With r2SCAN, we obtain for monoclinic KMn4O8 (space group #8) a K_0 of 134 GPa.